Computed values

- scandium(III) sulfide (space group C2/m), Zr dopant on a Sc site, Wyckoff site 4g, x = 0, y = 0.33, z = 0, growth conditions minimizing the defect's E_form: r2SCAN with HSE06 band edges formation energy with Fermi level in mid gap -0.65 eV
- Ag₂CdSiSe₃S (space group Cm), Se vacancy, lattice site 2a (0.67 0 0.24), growth environment most favourable for its incorporation: r2SCAN+rVV10 with HSE06 band edges formation energy with Fermi level in mid gap 1.73 eV